Calculated properties

transition-state theory on rev-vdW-DF2//r2SCAN+rVV10 (no better than guessing on published processes) run on bare Cu(111) versus methylated amorphous SiO2 (a model of SiOCH), with 2.8 Si-CH3 and 1.4 OH per nm², initial uptake of bis(ethylcyclopentadienyl)ruthenium after the inhibitor 3-hexyne (100 Pa; a full layer wherever it stays), precursor at 10 Pa (remark: this method missed its lab check on sticking probabilities; first steps on ideal surfaces, not a film's selectivity; one patch of a glass that a learned potential made; the limits are for a further step that takes 1 s or no time; the slab may have a lower form; this approach missed its lab check on selectivity; uptake on Cu(111) is rough; uptake on SiOCH may be too high) finished: lower limit of log_10[R_uptake(Cu(111))/R_uptake(SiOCH)] at 150 °C = 12.1, lower limit of log_10[R_uptake(Cu(111))/R_uptake(SiOCH)] at 350 °C = 8.9, upper estimate of log10 of the uptake rate on Cu(111) relative to SiOCH at 150 °C = 17.2, upper estimate of log10 of the uptake rate on Cu(111) relative to SiOCH at 350 °C = 10.4